When magnesium at the Σ9 (114)[1-10] symmetric tilt grain boundary in bcc tungsten (one solute atom per 0.85 nm²) is calculated with r2SCAN (remark: not checked against measurements), the surface segregation energy from a substitutional site in bulk W, solute at its most stable site on either fracture surface (negative if bound) is -2.75 eV.
We ran HSE06 ΔSCF on r²SCAN+rVV10 geometries on a Si atom (in Cl4Si2; bonded to Cl and Si, and to 2 O of the surface) of the adsorbed product of the step O-H* + O-Si(SiCl3)Cl2* → (O)2Si(SiCl3)Cl* + HCl (earlier: Si2Cl6 binds at O-H and loses Cl as HCl; SiCl3 = trichlorosilyl) on hydroxylated (0001) surface of α-Al2O3 with a bridging OH density of 15.3 nm⁻² (coverage 0.73 per nm²) (remark: its lab check passed, but had no case like this; the product may have lower forms) and found that its E_B(Si 2p3/2) (adsorbate-free surface E_vac = 0, calibrated to one experimental line) is 106.22 eV.
When a Si vacancy near the interface of SiO2 on Si0.75Ge0.25(110) strained to Si (8.7 Å into the Si0.75Ge0.25 from interface 1, at a site bonded to 4 Si) is calculated with HSE06 (remark: one site in one model), the net magnetic moment (spin only) in charge state -2 is 0.00 μ_B and the d(Si–Si), shortest across the vacancy in the -2 charge state is 2.58 Å.
We ran a collision-limit estimate on ωB97M-V//PBE0-D3(BJ) on the gas-phase reaction Re(SiH3)(CO)5 → Re(CO)5 + SiH3 (remark: not checked against measurements) and found that its upper-bound log10 k(p→∞) at 200 °C, with k in s⁻¹ is -14.5, its upper-bound log10 k(p→∞) at 300 °C, with k in s⁻¹ is -8.8 and its upper-bound log10 k(p→∞) at 400 °C, with k in s⁻¹ is -4.8.
We ran optB86b-vdW on r²SCAN geometries on K diffusing by the vacancy mechanism in orthorhombic TiSi (space group Pnma, orthorhombic) (on Si's site, paired with a vacancy of Si, axes b < c < a, rich limits set by the pure elements or spontaneous vacancies, ignoring other compounds) (remark: the same calculation in r2SCAN missed its lab check; an upper bound; diffusion in real samples may be far faster) and found that its E_a for diffusion, equilibrium c_v, Ti-rich is 1.97 eV and its E_a for diffusion, equilibrium c_v, Si-rich is 3.52 eV.
We ran r²SCAN+rVV10 on the band of the bend of OH bonded to Si (mixed with the antisymmetric Si-O stretch of OH bonded to Si; 6 modes per cell) at the reacting site before the step O-H* + HfCl4 → O-HfCl3* + HCl on α-quartz SiO2(0001) with 9.7 geminal silanols per nm² (1.4 nm² cell) and found that its participation of the named motion in the band is 76 %.
We ran RPBE//r²SCAN+rVV10 on the etch step *TiF2 + HF(g) → *TiF2-F + H (on 1 O) (HF splitting its H-F bond; once the site has reacted with 2 HF) on bare tetragonal SrTiO3(001), TiO2-ended (1.21 nm² cell) (remark: not checked against measurements; a barrierless path may exist; a lower path may exist; the reference surface relaxed to a lower form) and found that its transition-state energy relative to the separated reactants is 0.08 eV.
We ran optB88-vdW//rev-vdW-DF2 on the reaction Ni(Me-amd)2* → Ni(Me-amd)* + Me-amd* on Al/Ni-terminated NiAl(110) precovered with 1.8 CH3CH(CH2)CH3 per nm² (1.64 nm² cell, Me-amd: N,N'-dimethylacetamidinate) (remark: the same calculation in rev-vdW-DF2 missed its lab check on clean surfaces' barriers; it binds differently on the clean surface) and found that its ΔΔE_TS (covered − clean, each vs. gas phase) is 0.15 eV.
We ran r²SCAN on HSE06 geometries on Ir on Si's site in 4H-SiC (space group P63mc) (4H polytype, charge -1, spin 1, on the hexagonal site of Si, about Cs symmetry, nucleus: Si with 4 C at 1.84 to 1.89 Å, 3.12 Å from the atom with the most spin) (remark: the ground state is unsure) and found that its Voronoi spin population of the atom is 0.023 electrons.
We ran CCSD(T)//ωB97X-D3(BJ) on the protonolysis reaction AlH(CH3)2(g) + H2O2(g) → AlH(CH3)(OOH)(g) + CH4(g) (remark: the same calculation in ωB97M-V missed its lab check on activation energies) and found that its enthalpy of activation at 298 K (singlet pathway, from separated reactants) is -5.6 kJ/mol.
When the reaction N2O* → NO* + N* on Mo(110) precovered with 1.1 PhMe per nm² (1.75 nm² cell) is calculated with harmonic transition-state theory on r²SCAN+rVV10//rev-vdW-DF2 (remark: the same calculation in rev-vdW-DF2 missed its lab check on clean surfaces' barriers; an adsorbed state may be short-lived; it may split as it lands), the log10 k_fwd (s⁻¹) at 200 °C is 13.0, the log10 k_fwd (s⁻¹) at 300 °C is 13.1 and the log10 k_fwd (s⁻¹) at 400 °C is 13.1.
We ran DD-PBE0 on HSE06 geometries on Ir substituting for Hf (Ir_Hf) in m-HfO2 (charge 0, spin 1/2, about C1 symmetry, nucleus: O with 1 Ir at 2.09 Å and 3 Hf at 2.17 to 2.29 Å, 2.09 Å from the atom with the most spin) and found that its isotropic hyperfine parameter a for ¹⁷O is -12.2 MHz, its anisotropic ¹⁷O hyperfine coupling constant b (A∥ = a + 2b) is -7.16 MHz, its ¹⁷O C_Q is -4.17 MHz and its Voronoi spin population of the atom is 0.040 electrons.
We ran r²SCAN+rVV10 on the etch step *TiF + *F → TiF2(g) (the Ti is an adatom, and takes F from the terrace) on Ti(0001) with 3.4×10¹⁴ F/cm² on its terrace (1.19 nm² cell) (remark: not checked against measurements; r2SCAN+rVV10's magnetism here may be an artefact; the open-shell product is less sure) and found that its overall energy barrier, desorption included (largest energy rise from any state to any later state) is 4.30 eV.
We ran LDA on r²SCAN+rVV10 geometries on a freestanding (001)-oriented Hf0.5Zr0.5O2 thin film 6 cation layers thick, cut from the ferroelectric orthorhombic Pca2_1 phase (polar axis c, Hf and Zr in alternate planes, with 2 H2O taken up on each face per 26 Å² cell, faces named by its polarization as cut) (remark: the same calculation in r2SCAN+rVV10 missed its lab check; the film left that phase as it relaxed, and what it became depends on the search; rough, as the bare film leaves this phase) and found that its ΔE per adsorbed H2O with respect to the clean film (negative when adsorption is favored) is -1.922 eV.
We ran LAK on r²SCAN geometries on Te-doped GaSb (F-43m, 5.5×10²⁰ cm⁻³, 3.12% of Sb sites substituted) (periodic array of neutral dopants, at the undoped r2SCAN+rVV10 lattice, no spin-orbit coupling) (remark: not checked against measurements) and found that its shift of the lowest split CBM level upon doping is -0.127 eV, its spectral weight carried by the lowest level arising from the conduction-band-edge splitting is 67 %, its shift with doping of the next-to-lowest level of the split conduction band minimum (CBM) is 0.029 eV and its spectral weight of the second-lowest level of the split conduction band edge is 31 %.
When tetragonal Hf0.5Zr0.5O2:Y,P (P42/nmc, 6.25% Y and 6.25% P relative to all cations) (stress-free, one quasi-random Hf14Zr14Y2P2O64 cell) is calculated with r²SCAN+rVV10 (remark: this method missed its lab check; the tetragonal cell is distorted, and is tetragonal only on average; linear only in small fields), the mean static k value at fixed strain is 39.3, the smallest eigenvalue of the static ε_r tensor at zero strain change is 23.7, the intermediate principal static κ at fixed strain is 37.5 and the maximum principal static dielectric constant, strain-clamped is 56.6.